DFT results

crystal & space group & system & theory & work function [eV] \\
\hline
NiTa3S6 & P6322 & (0001) surface, ending in half a plane of Ni over 3 S & r²SCAN & 4.82 \\
PtTi$_4$S$_8$(31-2) & C2/m, No. 12 & Pt-terminated, with 2 S beneath & r²SCAN & 5.23 \\
La$_4$PtTe$_2$S(10-1) & P2/m, No. 10 & La$_2$TeS-terminated, with La beneath & r²SCAN+rVV10 & 2.50 \\
rock-salt LuSe & Fm-3m & (110) surface, ending in LuSe over LuSe & r²SCAN & 3.36 \\
ScMgAu$_2$Si$_2$(10-10) & P-6m2, No. 187 & terminated by 2 Au, with 2 Si beneath & r²SCAN & 4.49 \\
Y$_8$Ge$_3$AsTe$_4$(01-12) & R-3m, No. 166 & terminated by 2 Y, with Ge$_2$Te$_2$ beneath & r²SCAN+rVV10 & 3.65 \\
YCo$_2$Ge$_2$(101) & I4/mmm, No. 139 & Y-terminated, with Co beneath & r²SCAN & 2.68 \\
Sc$_3$RuZn$_2$(101) & P4/mmm, No. 123 & ScZn-terminated, with ScRu beneath & r²SCAN & 3.28 \\
U$_4$Tc$_7$Ge$_6$(100) & Im-3m, No. 229 & Ge-terminated, with U$_4$Tc$_2$ beneath & r²SCAN & 3.83 \\
Ca5Zn3 & I4/mcm & (001) surface, ending in 2 Ca over CaZn2 & r²SCAN & 2.81 \\
L12 Pt$_3$Sn(100) & Pm-3m, No. 221 & terminated by a half layer of PtSn, with 2 Pt beneath & r²SCAN & 4.39 \\
Ba$_2$Ag$_3$AlSn$_4$(112) & P-4m2, No. 115 & AgSn-terminated, with Ba$_2$AgAlSn$_2$ beneath & r²SCAN & 3.72 \\
Y5Al & P4/mmm & (001) surface, ending in Y over Y and Y & r²SCAN & 2.87 \\
UPt$_4$Au(110) & F-43m, No. 216 & terminated by 2 Pt, with UPt$_2$Au beneath & r²SCAN & 5.04 \\
GdNiSb2 & P4/nmm & (100) surface, ending in GdNiSb2 over GdNiSb2 & r²SCAN & 4.04 \\
BaPd$_3$Sn$_2$(0001) & P6mm, No. 183 & terminated by a half layer of Sn, with 3 Pd beneath & r²SCAN & 4.49 \\
LaMo$_6$Se$_4$S$_4$(010) & P1, No. 1 & terminated by a half layer of La, with S beneath & r²SCAN & 4.51 \\
SrCuF6 & R-3m & (10-10) surface, ending in F over 2 F and SrCu & r²SCAN & 8.94 \\
Cd$_2$SnAs$_4$(100) & Pnma, No. 62 & As-terminated, with Cd$_2$SnAs beneath & r²SCAN+rVV10 & 4.96 \\
PtCu2Zn & P4/mmm & (100) surface, ending in PtCu over CuZn & r²SCAN & 5.07 \\
La$_3$Ni$_2$In$_3$(100) & C2/m, No. 12 & LaIn-terminated, with In beneath & r²SCAN & 2.84 \\
La$_5$Ni$_6$In$_{11}$(100) & Cmmm, No. 65 & terminated by a half layer of Ni, with 2 Ni beneath & r²SCAN & 3.77 \\
Ba7Bi3O2 & I4/mmm & (103) surface, ending in Ba over BaO & r²SCAN+rVV10 & 2.21 \\
Cu$_3$VTe$_2$Se$_2$(021) & Cmm2, No. 35 & V-terminated, with Se beneath & r²SCAN & 4.39 \\